Calculated properties

[PET-OMat-S (machine-learned potential)] CHf2Sn MAX phase [P6_3/mmc], neutral V(Sn) defect, vs. pure elements, 32 atoms/cell: formation energy = 2.18 eV
[SevenNet-l3i5 (machine-learned potential)] Ge11Si3Sn2 [Pm]: formation energy = 0.06 eV/atom
[GLLB-SC] SSeZn2 [P-4m2], neutral S(Se) defect, calculated in a cell of 32 atoms: calculated widest gap near the Fermi level = 2.669 eV, calculated gap between filled and empty levels = 2.669 eV
[DFT (PBEsol)] Tl4BrCl3 [Pm-3m]: density = 6.402 g/cm³, mean distance to the nearest neighbour = 3.193 Å, lattice constant a = 6.386 Å, mean distance from Br to its 6 nearest neighbours = 3.193 Å, mean distance from Cl to its 6 nearest neighbours = 3.193 Å
[PBE+D3(BJ)] BiSb3Se2Te4 [Pm]: mean spacing of the layers = 9.825 Å
[DFT (PBEsol)] La4O12Ti3 [R-3], Hf(La) defect (6-fold site), 1/8 substitution: net spin moment of the cell = 0.999 μB, largest spin moment on one atom = 0.298 μB
[EAM (force field)] AgPb3 [Fm-3m]: volume = 27.0 Å³/atom
[DFT (r2SCAN)] GeO4Si [C2], Al(Si) defect, with 12.5% aluminum: lattice constant a = 8.944 Å, lattice constant b = 5.061 Å, lattice constant c = 8.431 Å, mean distance from the doped site to its 4 nearest neighbours = 1.732 Å, change in volume per atom = 1.639 %